DFT results

crystal & symmetry & functional & formation energy [eV per atom] \\
\hline
Ag2SnSeS2 & Cmc21 & HSE06+D3 & -0.28 \\
LaGdC$_{4}$ & Cmmm & r2SCAN & -0.28 \\